First-principles data

- gaseous Te(NH2), name: amidotellurium: ωB97M-V//ωB97X-D3(BJ) Te 5p share of the extra electron's orbital in the relaxed anion 90 %, N 2p share of the extra electron's orbital in the relaxed anion 8 %, root-mean-square radius of the extra electron's orbital in the relaxed anion 1.8 Å
- gaseous TeMeCl, name: chloro(methyl)tellurium: ωB97M-V//ωB97X-D3(BJ) Te 5p share of the extra electron's orbital in the relaxed anion 69 %, Cl 3p share of the extra electron's orbital in the relaxed anion 26 %, root-mean-square radius of the extra electron's orbital in the relaxed anion 2.1 Å
- gaseous TeF, name: tellurium monofluoride: ωB97M-V//ωB97X-D3(BJ) Te 5p share of the extra electron's orbital in the relaxed anion 94 %, F 2p share of the extra electron's orbital in the relaxed anion 5 %, root-mean-square radius of the extra electron's orbital in the relaxed anion 1.7 Å
- gaseous TeHI, name: hydridoiodotellurium: ωB97M-V//ωB97X-D3(BJ) Te 5p share of the extra electron's orbital in the relaxed anion 57 %, I 5p share of the extra electron's orbital in the relaxed anion 39 %, root-mean-square radius of the extra electron's orbital in the relaxed anion 2.4 Å